Computed values

Compound & Space group & Functional & Result \\
\hline
MgSn(SO4)2 & C2/m & r²SCAN & nearest neighbours (S–O) 1.45 Å; nearest neighbours (Mg–O) 2.00 Å; nearest neighbours (Sn–O) 2.57 Å \\
AgInS2 & R-3m & r²SCAN & nearest neighbours (In–S) 2.65 Å; nearest neighbours (Ag–S) 2.78 Å \\